Simulation summary

Task: estimate the DFT (PBEsol) result for Pd2Ga (space group No. 189).
Answer: density of states at the Fermi level 0.382 states/eV per atom

Q: What does DFT (PBEsol) give for ordered NiGe0.25Si0.75 (space group No. 4)?
A: The shortest distance from Si to its first shell of neighbours is 2.256 Å and the longest distance from Si to its first shell of neighbours is 2.723 Å.